DFT results

When the recoil ejection of SiF from the surface of F-modified Si(100) (6.8 F atoms/nm² added to the clean p(2×2) buckled-dimer surface) (one run with SiF recoiling as a unit at an initial 8.498 eV along the outward normal, bound to the surface by 3 Si–Si bonds, its Si starting 1.51 Å below the uppermost atom, 1.18 nm² supercell at 0 K) is calculated with r²SCAN molecular dynamics, the magnetic moment enclosed by the atom-centred spheres of the SiF at a simulation time of 102.99 fs is 0.15 μB and the magnetic moment enclosed by the atom-centred spheres of the SiF at a simulation time of 125.84 fs is 0.19 μB.